Simulation summary

We ran RPBE on diffusion of the interstitial Cu along the Σ3 (112)[1-10] symmetric tilt grain boundary in rock-salt TiN (remark: not checked against measurements) and found that its E<sub>seg</sub> relative to the same defect in bulk TiN (negative = bound) is -5.76 eV.